First-principles data

formula	space group	case	functional	remark	result
tetragonal Y2PtCu4Ga3	P-4m2	Zr replacing Y, site fraction 1/8	BEEF-vdW	doubtful: it includes the strain energy of another functional's geometry	substitution energy 0.92 eV
orthorhombic Fe5Ni3B4	Amm2	-	optPBE-vdW	-	magnetic moment per atom 0.72 Bohr magnetons per atom
orthorhombic Ru15Rh	Amm2	neutral Ru vacancy (site 1 of 11), 48-atom supercell, Ru-rich conditions	hybrid DFT (HSE06)	doubtful: it includes the strain energy of another functional's geometry	defect formation energy 2.94 eV
Zn2HfSnO6	P21/c	-	DFT-PBEsol	-	computed E_g 2.43 eV
monoclinic MgY2ZnCd3	Cm	-	DFT-PBEsol	-	DOS near E_F (about ±0.4 eV) 0.615 states/eV per atom; polycrystalline shear modulus in the Voigt-Reuss-Hill approximation 27.63 GPa; Hill-averaged Young's modulus 72.49 GPa; maximum phonon frequency at Γ (simulation cell) 271.6 cm⁻¹; alloy formation enthalpy from the C2/m parent compounds MgY2Zn4 and MgY2Cd4 4.475 meV/atom; Hill-averaged Poisson ratio 0.312
hexagonal BaSr2Ga2Al3	P63/mmc	-	DFT-PBEsol	-	DOS near E_F (about ±0.4 eV) 0.457 states/eV per atom
trigonal ZrTi2Sn2S10	P3m1	-	DD-RSH-CAM+SOC	-	computed largest spacing between adjacent energy levels near the Fermi level 1.377 eV; computed occupied-unoccupied gap 1.377 eV
SrRuSi2	P21/m	-	mBEEF	-	computed E_g 0.00 eV
trigonal ZrTa3Al2C2 (11-20) surface	P3m1	film 7.8 angstroms in thickness	hybrid DFT (HSE06)	-	DOS near E_F (about ±0.2 eV) 0.359 states/eV per atom
orthorhombic WCrB	Immm	-	optB86b-vdW	-	DOS near E_F (about ±0.2 eV) 0.504 states/eV per atom
rhombohedral LiTl2TiCl6 (10-10) surface	R-3	film 6.0 angstroms in thickness	r2SCAN+rVV10	-	largest single-site spin moment (m_max) 0.866 μ_B
hexagonal LuIrAl (10-10) surface	P-62m	film 6.0 angstroms in thickness	DFT-PBEsol	doubtful	DOS near E_F (about ±0.2 eV) 0.513 states/eV per atom
trigonal Mg6Se2STe3	P31m	-	DFT-PBEsol	doubtful	harmonic average of the effective mass of holes over crystal directions 0.467 m_e
tetragonal GaAl2P2Sb (100) surface	I-4m2	film 10.0 angstroms in thickness	hybrid DFT (HSE06)	doubtful: it includes the strain energy of another functional's geometry	surface energy per unit area 0.72 J m⁻²
Hf3ZrN	Pm-3m	-	DFT (r2SCAN)	-	a 4.509 angstrom
trigonal Ba7Al13	P-3m1	In replacing Al (11-fold site), site fraction 1/26	DFT-PBEsol	-	DOS near E_F (about ±0.4 eV) 0.488 states/eV per atom
Y3Au2Ge4	C2/m	(001) surface, 16.0 Å film	DFT (r2SCAN)	-	DOS near E_F (about ±0.2 eV) 0.350 states/eV per atom
orthorhombic Cr2TiO4	Fddd	-	DFT-PBEsol	-	largest single-site spin moment (m_max) 2.858 μ_B
tetragonal MnRh2S4	I41/amd	Pt replacing Rh, site fraction 1/8	DFT (r2SCAN)	-	a 7.091 angstrom; c lattice constant 10.01 angstrom; average distance from the impurity site to the 6 nearest atoms 2.414 angstrom; ΔV_atom/V_atom 0.366 %
orthorhombic Bi2OSF2	Pmc21	Sn replacing Bi (7-fold site), site fraction 1/8	HSE06+D3(BJ)	doubtful	computed largest spacing between adjacent energy levels near the Fermi level 1.341 eV
platinum ditelluride (PtTe2)	-	sheet	hybrid DFT (HSE06)	-	electron affinity 3.89 eV
trigonal Li2PdBr6	P-31m	sheet, 1-layer slab	rVV10	-	ΔE_f -1.05 eV atom⁻¹
Cu2CdGeSe2Te2	P1	-	hybrid DFT (HSE06)	-	atomic volume 26.0 A^3/atom
monoclinic MgCd2Zn2S5 (010) surface	Cm	film 5.9 angstroms in thickness	r2SCAN+D4	-	electron affinity 3.49 eV